Calculated properties

Formula & Space group & Method & States at the Fermi level [per eV per atom] \\
\hline
Hg4I & C2/m & r2SCAN+rVV10 & 0.22 \\
Al2AuSc2 & P4/mbm, no. 127 & r²SCAN & 0.64 \\
Mg2Y3Ca & P4/mmm, no. 123 & r²SCAN & 1.08 \\
RhZrMg2 & P4mm, no. 99 & r²SCAN & 0.62 \\
RhNb2Ti & P4mm, no. 99 & r²SCAN & 0.65 \\
Sn4Zn4La3 & Immm, no. 71 & r²SCAN & 0.35 \\
NbPd12Au3 & P4/mmm & r²SCAN & 0.80 \\
B2 WTa & - & r²SCAN & 0.78 \\
Sc5Pd4Ga & P4/mmm & r²SCAN & 0.60 \\
ordered Zr0.5Ti0.5N & R-3m, no. 166 & r²SCAN & 0.39 \\
ScPtAg2 & I4/mmm & r²SCAN & 0.40 \\
Sc2Ni4Zn3 & Cmce & r²SCAN & 0.52 \\